DFT results

| compound | system | method | remark | ground-state IAO charge of Si [e] |
|---|---|---|---|---|
| model 2 of the SiO$_{2}$/Si(001) interface | Si atom (bonded to 1 H at 1.55 Å, 1 O at 1.73 Å and 3 Si at 2.40 to 2.52 Å; bonded to the added H; 2.0 Å into the Si from the interface) at interstitial H (charge -1; 2.5 Å into the Si from the interface) in a stack | HSE06 | one small model of the interface | 0.52 |